Simulation summary

unsupported (101) nanosheet comprising 8 cationic layers of orthorhombic Pca21-HfO2, polar axis along c, 1 H2O adsorbed on each surface per 36 Å² cell / r2SCAN+rVV10 (remark: this method missed its lab check; includes the effect of the field from its faces' net charge; it may have no barrier to the lower form; only metastable) / adsorption energy per H2O relative to the bare film (negative if favorable): -2.561 eV
interstitial C at the asymmetric 53-degree grain boundary (12 -10 -2 3)/(-4 -6 10 13) in hcp Ru, site no. 117 of 123 in order of increasing energy from a machine-learning potential, 0.77 solutes per nm² / r2SCAN meta-GGA (remark: not checked against measurements) / segregation energy relative to the most stable bulk Ru site (negative = bound): 0.61 eV
Si(CF3) + F⁻ channel of DEA to gaseous Si(CF3)F / ωB97M-V//ωB97X-D3(BJ) (remark: not checked against measurements) / E_th (thermochemical, 0 K): 2.99 eV
the gas-phase dissociative electron attachment e⁻ + BHFCl → BHF + Cl⁻ / B2GP-PLYP-D3(BJ)//ωB97X-D3(BJ) (remark: not checked against measurements) / E_th (thermochemical, 0 K): 1.72 eV